Calculated properties

r2SCAN+rVV10 predicts that the etch step (*Ge)2GeI2 → the surface without it + GeI2(g) (GeI2 leaving; once the site has reacted with 1 HI) on Ge(111), with one H on each top Ge atom (1.25 nm² cell) (remark: this method missed its lab check on desorption) has a reaction energy (to the separated products) of 2.10 eV. RPBE//r2SCAN+rVV10 gives the ligand transfer F* + HCl → Cl* + HF, which hands Cl to a top Al atom (originally bonded to 2 O and 2 F) on fluorinated α-Al2O3(0001), with 10.2 F per nm² (1.37 nm² cell) (remark: r2SCAN+rVV10 missed its lab check on barriers; a more strongly bound state lies off this path; no saddle was found; the starting site has a lower form) an overall barrier (largest rise from any state to a later one, desorption included) of 0.46 eV. HSE06 gives a substitutional As impurity paired with a substitutional Mg impurity in cubic diamond (C) (charge 0, spin 1/2, about C3v symmetry, nucleus: As with 3 C at 1.83 to 1.84 Å and 1 Mg at 2.19 Å, part of the defect and with the most spin) a quadrupole coupling eQVzz/h of ⁷⁵As of -93.9 MHz, a field-gradient asymmetry η of 0.00, a net spin on the atom (in its Voronoi cell) of 0.251 electrons, a net s spin on the atom (in its PAW sphere) of 0.104 electrons, a net p spin on the atom (in its PAW sphere) of 0.147 electrons and a net d spin on the atom (in its PAW sphere) of -0.007 electrons. rev-vdW-DF2//r2SCAN+rVV10 gives monolayer MoS2 with 8.6 Cl per nm² adsorbed (cell area 1.40 nm²) (remark: a rebuilt layer, which a real surface needn't reach) a shift of the vacuum level from the unmodified surface (against the potential deep in the slab) of 0.37 eV. PBEsol on r2SCAN geometries gives vacancy-assisted Zn migration in cubic Al2Au [Fm-3m] (occupying the Al lattice site, associated with a missing Al atom) (remark: not checked against measurements; activation energies built on it missed their lab check) a migration barrier (in all three dimensions) of 0.97 eV and a top of the highest hop in which the guest moves (above the lowest guest-vacancy pair) of 0.77 eV. HSE06 on r2SCAN geometries gives the perfect dislocation of pure screw character in cubic AlAs [F-43m] (Burgers vector 1/2⟨110⟩, line along ⟨110⟩, core structure: shuffle set, in the middle of a six-membered ring, dipole array with cores 20 Å apart) (remark: not checked against measurements) a line energy (core and elastic parts) of 0.799 eV/Å. r2SCAN predicts that an In atom (bonded to 5 O; 3.16 Å from the defect) at interstitial H (charge -1; as H on metal; nearest metals In at 1.8 Å, In at 1.8 Å, In at 3.2 Å, In at 3.5 Å and In at 3.6 Å) in amorphous In-Zn oxide (In:Zn = 2:1) (remark: such values missed their lab check, which had only other elements; a learned potential made the glass; usually not the lowest form at this charge; includes a lasting rearrangement of the glass) has a quadrupole coupling C_Q of ¹¹⁵In of -213 MHz and a field-gradient asymmetry η of 0.65. optB88-vdW on rev-vdW-DF2 geometries gives an ordered monolayer of the thiol C7H8S (R-SH → RS* + H*, R = benzyl, H* on a surface anion) on clean rutile SnO2 (110) surface (grafting density 3.11 molecules/nm², 2 per simulation cell) (remark: this kind of calculation missed its lab check; sensitive to the slab's thickness; such changes were mostly too negative) a change in work function on coating (the step in the vacuum level, with no band bending) of -1.33 eV. r2SCAN+rVV10 gives one H2O molecule in amorphous As2Se3 (at one cell's bottleneck, centred 1.99 Å from the nearest atom of the undisturbed glass, closest contact H to Se 2.32 Å, at the transition state) (remark: a learned potential made the glass; one of the path's saddles is unconfirmed, so the barrier may be too low; a lower path may be missing) a harmonic wavenumber of the guest with the glass held still (7th highest mode) of 220 cm-1 and a harmonic wavenumber of the guest with the glass held still (8th highest mode) of 160 cm-1. collision-limit rate theory on CCSD(T)//ωB97X-D3(BJ) gives the metathesis reaction NbHF4 + AlH3 → NbH2F3 + AlH2F in the gas phase (remark: not checked against measurements; no saddle was found, and the real rate may be far lower; the pair may be trapped as a complex) a log10 of an upper bound on the rate constant in cm³ molecule⁻¹ s⁻¹ (100 °C, high-pressure limit) of -9.4, a log10 of an upper bound on the rate constant in cm³ molecule⁻¹ s⁻¹ (200 °C, high-pressure limit) of -9.3, a log10 of an upper bound on the rate constant in cm³ molecule⁻¹ s⁻¹ (300 °C, high-pressure limit) of -9.3 and a log10 of an upper bound on the rate constant in cm³ molecule⁻¹ s⁻¹ (400 °C, high-pressure limit) of -9.2. HSE06-D3(BJ)//r2SCAN+rVV10 predicts that the reaction O-InMe2* + OH → O-InMe(OH)* + Me (ligand's substitution by a radical; following O-H* + InMe3 → O-InMe2* + CH4; the grafted In is bonded to one O and one OH of the surface) on hydroxylated bixbyite In2O3(111) with 3.4×10¹⁴ cm⁻² bridging OH groups (surface supercell of 1.78 nm²) (remark: not checked against measurements; a barrierless path may exist; a lower path may exist; the surface has already gained unpaired spins) has an activation barrier (from the adsorbed state) of 0.13 eV. detailed balance with unit sticking on r2SCAN+rVV10//rev-vdW-DF2 gives Al(N(CH3)2)3 adsorbed on Al/Cu-terminated θ-CuAl2(101) (remark: the same calculation in rev-vdW-DF2 missed its lab check on binding energies) a log10 of the desorption rate constant in s⁻¹ (200 °C) of -9.1, a log10 of the desorption rate constant in s⁻¹ (300 °C) of -4.2 and a log10 of the desorption rate constant in s⁻¹ (400 °C) of -0.9. HSE06 on r2SCAN geometries predicts that a Zn atom (neighbours O at 1.97, 1.98, 1.99, 2.20 and 2.33 Å; nearest metal Ga at 2.90 Å; 4.15 Å from the defect) at an O vacancy with one H 2.5 Å away (charge 0; as H on metal; the missing O was bonded to 2 Ga and 1 Zn; the metals nearest to the vacant site are Ga at 1.7 Å, Ga at 1.8 Å, Zn at 2.4 Å, Ga at 2.9 Å and Ga at 3.1 Å) in amorphous Ga-Zn oxide (Ga:Zn = 5:1) (remark: a learned potential made the glass; this form is never the stable one in HSE06) has a net s spin on the atom (in its PAW sphere) of 0.002 electrons, a net p spin on the atom (in its PAW sphere) of 0.002 electrons and a net d spin on the atom (in its PAW sphere) of 0.001 electrons. rev-vdW-DF2 gives a single cobalt atom substituted into the ruthenium lattice 2.3 Å beneath the (10-11) face (remark: this method missed its lab check on pure metals; its moment differs between functionals, so its structure may too; a lower magnetic state may have been missed) a substitution energy (Co taken from ferromagnetic solid Co, Ru returned to solid Ru) of 0.43 eV. r2SCAN predicts that polar orthorhombic (Pca21) HfO2 with N on 3.12% of the anion sites and compensating vacancies on 1.56% of the O sites ((111) film at -2% biaxial strain, Hf32O61N2 cell, lowest unconstrained path found for polarization reversal in 32 formula units) (remark: not checked against measurements) has a switching barrier of 41.7 meV per formula unit. HISS + transition-state theory with a kT/h prefactor gives an O vacancy near the interface of HfO2 on GaN(0001) (0.8 Å into the amorphous HfO2 from interface 1, the Ga face, (0001), of GaN against HfO2, total charge +1, reaction: H in the O vacancy → the vacancy + H on a nearby anion) (remark: one path at one site in one model; the products have a lower arrangement; not checked against measurements) a log10 of the zero-point-corrected reverse rate per second (at 125 °C) of 4.3 and a log10 of the zero-point-corrected reverse rate per second (at 400 °C) of 8.1.